First-principles data

## cyclo[CH2CH2CHCHCH2CHCHCH]* + O* → cyclo[CH2CHCHCH2CHCHCHCH]* + OH* on Rh(100)
harmonic transition-state theory on r2SCAN+rVV10//rev-vdW-DF2 results
remark: the same calculation in rev-vdW-DF2 missed its lab check on barriers
log10 of the forward rate constant in s⁻¹ (200 °C, per site at unit coverages): 3.8
log10 of the forward rate constant in s⁻¹ (300 °C, per site at unit coverages): 5.3
log10 of the forward rate constant in s⁻¹ (400 °C, per site at unit coverages): 6.4
log10 of the backward rate constant in s⁻¹ (300 °C, per site at unit coverages): -0.6

## the reaction N2H4* → 2 NH2* on Ru(0001) precovered with 1.3 chd per nm², 1.59 nm² cell, chd: 1,3-cyclohexadiene
harmonic transition-state theory on r2SCAN+rVV10//rev-vdW-DF2 results
remark: the same calculation in rev-vdW-DF2 missed its lab check on clean surfaces' barriers; the search may have missed a lower arrangement of the layer
log10 of the forward rate constant in s⁻¹ (200 °C): 8.3
log10 of the forward rate constant in s⁻¹ (300 °C): 9.2
log10 of the forward rate constant in s⁻¹ (400 °C): 9.8
log10 of the backward rate constant in s⁻¹ (300 °C, per site at unit coverages): -8.1